clean Si(001)-2×1, strained by −3.0% in its plane, reaction Si2H6(g) → Si2H5* + H* (dissociative adsorption) at the two atoms of one dimer (bare Si and bare Si), 2.22 nm² cell by RPBE//r2SCAN+rVV10 (remark: not checked against measurements) => adsorption energy before reaction (negative if bound) 0.12 eV, reaction energy (from the separated reactants to the product) -1.59 eV
short-circuited W(110)/Pca2_1-Hf0.5Zr0.5O2(001)/W(110) heterostructure, 8 cation planes thick, ordered alloy, bcc W strained to fit the film, abrupt single-domain model, polarization counted from cubic fluorite, with 1 O removed for each outermost cation at its top interface, polarized away from the top interface by RPBE on r2SCAN+rVV10 geometries (remark: not checked against measurements; includes any change in the interface's reconstruction) => energy change from the stoichiometric interface (relative to O2 at 0 K, uncorrected) 3.64 eV per O removed
clean TiN(100) slab, F atom (bonded to Ti of the surface; one of 3 alike) of reacted NF3 (split into N (on N and Ti) and 3 × F (on Ti)), adsorption density 0.86 nm⁻² by r2SCAN ΔSCF on r2SCAN+rVV10 geometries (remark: not checked against measurements; other products may be lower) => core-level F 1s binding-energy shift (relative to F bonded to N in gaseous NF3, after adding the adsorbate-free surface's work function) -8.13 eV, initial-state part of the F 1s shift (relative to F bonded to N in gaseous NF3, after adding the adsorbate-free surface's work function) -4.84 eV, final-state (screening) part of the F 1s shift (relative to F bonded to N in gaseous NF3, after adding the adsorbate-free surface's work function) -3.29 eV
a-SiO2 with 4.1 Si-CH3 groups/nm², etch step (*O)3Si(CH3) + HCl(g) → (*O)2SiCl(CH3) + *OH (HCl breaking the Si-O back bond), initial d(Si-O) = 1.62, 1.64, 1.67 Å and d(Si-C) = 1.85 Å at the reacting Si, 1.62 Å bond broken, cell area 1.45 nm² by r2SCAN+rVV10 (remark: one patch of a glass that a learned potential made; one site of one small amorphous model; the saddle covers only part of the step) => calculated gap of the thin slab with its surface states (at the transition state) 5.89 eV
Pt (space group #225), Hf substituting for Pt at an intrinsic stacking fault (ISF) on (111) by r²SCAN => Bader charge of Hf (on the site nearest the fault plane) 2.00 e, distance from Hf to its nearest atom (on the site nearest the fault plane) 2.781 Å, Bader charge of Hf (far from the fault) 2.00 e, distance from Hf to its nearest atom (far from the fault) 2.775 Å, relaxation volume (far from the fault) 3.5 Å³
zincblende Si0.5Ge0.5, Ge self-interstitial, an ordered alloy, charge +1, spin 1/2, about Cs symmetry, nucleus: Si with 2 Si at 2.44 Å and 4 Ge at 2.47 to 2.62 Å, part of the defect and with the most spin by PBEsol on HSE06 geometries (remark: this charge is never the stable one) => net spin on the atom (in its Voronoi cell) 0.227 electrons
thermal ALD of Ru on Ru(0001) from Ru(C6H6)(tmm), then CH3CH2I, then H2, doses: 10 Pa for 2 s then 100 Pa for 10 s then 100 Pa for 10 s, with 5 s purges, tmm: trimethylenemethane by a mean-field microkinetic model on r2SCAN+rVV10//rev-vdW-DF2 (worse than guessing on published processes) (remark: this model missed its lab check; the model has no sink for the precursor's carbon, so any that stays limits growth; no sign that the precursor is stable) => highest temperature of the ALD window (scanned from 50 to 400 °C) 400 °C
*SiCl3CH3 → *SiCl2CH3 + *Cl over Mo(110) by harmonic transition-state theory on optB88-vdW//rev-vdW-DF2 (remark: the same calculation in rev-vdW-DF2 missed its lab check on barriers; the saddle is mainly another motion than the bond's breaking) => log10 of the forward rate constant in s⁻¹ (200 °C) 9.3, log10 of the forward rate constant in s⁻¹ (300 °C) 9.7, log10 of the forward rate constant in s⁻¹ (400 °C) 10.1, log10 of the backward rate constant in s⁻¹ (300 °C, per site at unit coverages) -11.4, log10 of the reaction probability per collision from the gas (300 °C) -0.4
C2H6(ads) → C2H5(ads) + H(ads) on Al-terminated Al3Ta(110) by harmonic transition-state theory on optB88-vdW//rev-vdW-DF2 (remark: the same calculation in rev-vdW-DF2 missed its lab check on barriers) => log10 of the forward rate constant in s⁻¹ (200 °C) -4.5, log10 of the forward rate constant in s⁻¹ (300 °C) -1.7, log10 of the forward rate constant in s⁻¹ (400 °C) 0.2, log10 of the backward rate constant in s⁻¹ (300 °C, per site at unit coverages) 3.1, log10 of the reaction probability per collision from the gas (300 °C) -13.5
HfO2 (space group Pca21), Ag on Hf's site by HSE (remark: the carriers may be the host's own; a charge may not be stable) => highest stable charge 1 e
InGaZnO4 (space group #10), substitutional Mn on the Ga site, Ga and Zn ordered in rows, charge +2, spin 1, about Cs symmetry, nucleus: O with 1 Mn at 1.82 Å and 3 In at 2.27 to 2.34 Å, 1.82 Å from the atom with the most spin by HSE => principal ¹⁷O hyperfine value (smallest in size) -5.04 MHz, principal ¹⁷O hyperfine value (middle in size) -6.70 MHz, principal ¹⁷O hyperfine value (largest in size) 8.69 MHz, core-polarization part of the isotropic ¹⁷O hyperfine coupling 0.11 MHz
aqueous cleavage of the Si-N bond of Si(NH2)2F-NHSiH3 (a cluster model of silicon nitride) by acetic acid, microsolvated by 3 extra waters, 1 mol/L etchant, associative route by ωB97M-V/SMD//B3LYP-D4 (remark: this method missed its lab check; probably overstates the barrier, as another protonated group would leave first; ωB97M-V's Si-N barriers are far below those from measured etch rates) => gas-phase electronic part of the Gibbs energy barrier at 25 °C 53.8 kJ/mol, continuum solvation part of the Gibbs energy barrier at 25 °C 1.6 kJ/mol, zero-point part of the Gibbs energy barrier at 25 °C -9.2 kJ/mol, thermal enthalpy part of the Gibbs energy barrier at 25 °C 0.4 kJ/mol, entropic (-TΔS) part of the Gibbs energy barrier at 25 °C -1.0 kJ/mol
a-InGaZnO (In:Ga:Zn = 2:2:1), O atom (bonded to 1 In, 1 Ga and 2 Zn; 3.29 Å from the defect) at interstitial H (charge -1; as a hydroxyl; nearest metals Zn at 2.5 Å, Ga at 2.5 Å, In at 2.8 Å, Zn at 2.8 Å and In at 3.0 Å) by r²SCAN (remark: such values missed their lab check; a learned potential made the glass; metals trap two of the electrons, and in HSE06 such forms are almost never as stable as charge +1) => quadrupole coupling C_Q of ¹⁷O -3.27 MHz, field-gradient asymmetry η 0.39
*CH3C(CH)OH → *CH3C(C)OH + *H over Cu(111) by harmonic transition-state theory on r2SCAN+rVV10//rev-vdW-DF2 (remark: the same calculation in rev-vdW-DF2 missed its lab check on barriers) => log10 of the forward rate constant in s⁻¹ (200 °C) 4.6, log10 of the forward rate constant in s⁻¹ (300 °C) 6.1, log10 of the forward rate constant in s⁻¹ (400 °C) 7.1, log10 of the backward rate constant in s⁻¹ (300 °C, per site at unit coverages) 6.9
an O vacancy with added 2 H near the interface of amorphous HfO2 on amorphous In2O3, 1.0 Å into the amorphous HfO2 from interface 1 by HISS (remark: one site in one model; one charge is only metastable; the passivant doesn't stay bonded at the defect; the same calculation in HSE06 missed its lab check) => transition level above valence band of amorphous In2O3 (+4/+2) 2.98 eV
amorphous In-Ga-Zn oxide (In:Ga:Zn = 1:1:4), O atom (neighbours Ga at 1.94 Å (which has 3 O), Zn at 1.98 Å (4 O), Ga at 2.08 Å (5 O), In at 2.22 Å (5 O); 2.76 Å from the defect) at an O vacancy (charge +1; the missing O was bonded to 1 Ga and 3 Zn; nearest metals Ga at 1.7 Å, Zn at 1.7 Å, Zn at 2.2 Å, Zn at 2.6 Å and Zn at 2.9 Å) by r²SCAN (remark: not checked against measurements; a learned potential made the glass; this form is never the stable one in HSE06) => isotropic ¹⁷O hyperfine coupling -24.5 MHz, principal ¹⁷O hyperfine value (smallest in size) -15.1 MHz, principal ¹⁷O hyperfine value (middle in size) -15.3 MHz, principal ¹⁷O hyperfine value (largest in size) -42.9 MHz